Within DD-r²SCANH with spin-orbit coupling, CdSc2Se4 (Fd-3m, no. 227) is found to have an E_g^dir − E_g (DD-r2SCANH) of 0.00 eV.

Ta22Cd5C22 (I4/mmm) was studied in r2SCAN meta-GGA, where its mass density equals 13.29 g/cc, its decomposition energy ΔE_d (compound minus competing phases) equals 36 meV/atom, its cohesive energy equals 7.68 eV atom⁻¹ and its N(E_F) equals 0.31 per eV per atom.